Formula  Space group  System  Theory  Remark  Electron affinity χ [eV]  experiment
α-cesium chloride  Pm-3m  (110) facet, 17.2 Å thick film  PBE+D3(BJ)  -  0.92  -
molybdite (molybdenum(VI) oxide)  -  two-dimensional (2D) nanosheet, thickness 1 layer  DFT-PBE  -  6.78  MoO3 (Pnma): electron affinity 6.4 eV
CuPt-ordered InGaSb2  R3m  (11-20) surface, 6.8 Å film  DFT-PBE  -  4.43  -
zinc silicon nitride  P3m1  (11-20) facet, 4.6 Å thick film  DFT-PBE  -  4.45  -
AuAlTe2  R3m  (11-20) facet, 4.5 Å thick film  DFT-PBEsol  -  3.54  -
Zn5S2Se2Te  I-4m2  (100) facet, 8.1 Å thick film  PBE+D3(BJ)  -  3.79  -
LaYV2O8  I-4m2  (100) facet, 10.9 Å thick film  DFT-PBE  -  4.27  -
Sn4SSe2Te  Pm  two-dimensional (2D) nanosheet, thickness 1 layer  rev-vdW-DF2  doubtful  3.82  -